First-principles data

Within optB86b-vdW, monoclinic As1 Ba4 Br1 Cl4 in Cm (remark: doubtful: it includes the strain energy of another functional's geometry) is found to have an excess enthalpy over a mechanical mixture of Immm Ba4AsBr5 and Immm Ba4AsCl5 of 2.780 meV atom⁻¹.